crystal; space group; system; functional; remark; result
clean (-111) face of ZrO2 in the monoclinic phase; -; Mo atom (bonded to 2 O and 2 Cl, and to 2 O of the surface) of intact adsorbed MoO2Cl2, coverage = 0.75/nm2; r2SCAN on r2SCAN+rVV10 geometries; "at best metastable, as a reacted form is lower; less sure, as electrons probably drifted into a level that the hole pulls down"; "Bader atomic charge q(Mo) in the core-hole final state, hole charge counted 2.27 e; adsorbate's uptake of Bader electrons in response to core ionisation (overstates the charge transfer) 0.55"
bare Mo(110); -; "surface Mo atom (bonded to 10 Mo, and to O and S of the adsorbate; 0.2 Å above the adsorbate-free surface's top heavy atom) beside reacted SOCl2 (split into S (on Mo), O (on Mo) and 2 × Cl (on Mo)), coverage 0.89 per nm²"; r2SCAN on r2SCAN+rVV10 geometries; other products may be lower; "Bader charge on Mo in the ground state 0.48 e; Bader atomic charge q(Mo) in the core-hole final state, hole charge counted 0.05 e"
2H-molybdenum disulfide; P63/mmc; H interstitial paired with F incorporated on the S sublattice (H_{i}–F_{S}), 2H polytype, at the measured lattice, charge 0, atom: Mo with 1 H at 1.64 Å and 5 S at 2.38 to 2.39 Å, 1.6 Å from the defect; r²SCAN; -; "ground-state Bader charge of Mo 1.18 e; Mo Bader charge variation ΔQ with respect to the perfect lattice -0.08 e"
clean wz-ZnO(10-10) surface; -; "Mo atom (in ClMoO2; bonded to 2 O and Cl, and to 2 O of the surface) of the adsorbed product of the step MoO2Cl2 → MoO2Cl* + Cl*, coverage = 0.75/nm2"; r2SCAN on r2SCAN+rVV10 geometries; "the product may have lower forms; less sure, as electrons probably drifted into a level that the hole pulls down"; "Bader atomic charge q(Mo) in the core-hole final state, hole charge counted 2.26 e; adsorbate's uptake of Bader electrons in response to core ionisation (overstates the charge transfer) 0.71"
hexagonal tantalum nitride (TaN); P-6m2; interstitial Mo (Mo_{i}) diffusion; r²SCAN; -; "Q_B(Mo, TS) from Bader charge analysis 0.13 e; m_Mo at the TS 0.0 μB; saddle-point relaxation volume 25.1 Å3; d_min(Mo-N) at the TS 1.99 angstrom; d_min(Mo-Ta) at the TS 2.11 angstrom"
an extra Mo atom in amorphous SiO2 with one OH group to six Si; -; charge +1, mean over cells' lowest sites; r²SCAN; the glass is a bond-switching model; "atoms-in-molecules (AIM) charge on Mo 1.76 e; spin moment of the whole cell (N↑ − N↓) 3 μB"
additional Mo atom in F-doped silica glass (SiOF) with 7% F; -; net charge 0, mean of the cells; r²SCAN; "the glass is a bond-switching model; a saddle is unconfirmed"; "Mo Bader charge, transition-state configuration of migration 0.50 e; net spin moment at the migration saddle point 4 μB; nearest-neighbor distance of Mo at the transition state of migration 2.28 angstrom; E_strain of the glass (transition state of migration) 1.48 eV"
interstitial metal atom, Mo, in organosilicate low-k dielectric (SiCOH) with [CH3]/[Si] = 2/3; -; charge +2 e, most stable site in each amorphous cell, cell-averaged; r²SCAN; the glass is a bond-switching model; "atoms-in-molecules (AIM) charge on Mo 1.48 e; spin moment of the whole cell (N↑ − N↓) 4 μB"
W2C; P-31m; Mo migration by the vacancy mechanism, on W's site, paired with a vacancy of W; r²SCAN; -; "Q_B(Mo, TS) from Bader charge analysis 0.77 e; m_Mo at the TS 0.0 μB; saddle-point relaxation volume -3.4 Å3; d_min(Mo-C) at the TS 2.08 angstrom; d_min(Mo-W) at the TS 2.59 angstrom"
bare Ir(111); -; Mo atom (bonded to 6 C, and to 2 Ir of the surface) of intact adsorbed Mo(CO)6, coverage 0.98 per nm²; r2SCAN on r2SCAN+rVV10 geometries; at best metastable, as a reacted form is lower; "Bader charge on Mo in the ground state 1.31 e; Bader atomic charge q(Mo) in the core-hole final state, hole charge counted 0.97 e; adsorbate's uptake of Bader electrons in response to core ionisation (overstates the charge transfer) 0.95"
hydroxylated β-Ga2O3(010), with 5.8 terminal OH and 5.8 bridging OH per nm²; -; "Mo atom (in ClMoO2; bonded to 2 O and Cl, and to 3 O of the surface) of the adsorbed product of the step O-H* + MoO2Cl2 → O-MoO2Cl* + HCl, coverage 0.73 per nm²"; r2SCAN on r2SCAN+rVV10 geometries; "the product may have lower forms; less sure, as electrons probably drifted into a level that the hole pulls down"; "Bader atomic charge q(Mo) in the core-hole final state, hole charge counted 2.35 e; adsorbate's uptake of Bader electrons in response to core ionisation (overstates the charge transfer) 0.57"
Mo(110)/amorphous SiO2/Mo(110) with an excess of 1.8 O atoms nm⁻²; -; "Mo atom (bonded to 2 O at 2.18 to 2.38 Å and 9 Mo at 2.59 to 3.23 Å; in the electrode's outer plane) in a stack"; r²SCAN; "one small model of the interface; the stack has a lower, rebuilt form"; Bader charge on Mo in the ground state 0.43 e